Calculations on Ni3Mg2LiH9 [P-3m1, #164] with LAK (remark: doubtful: it includes the strain energy of another functional's geometry) yield an energy of mixing from LiNiH3 and MgNiH3 in the Pm-3m structure of -19.81 meV/atom.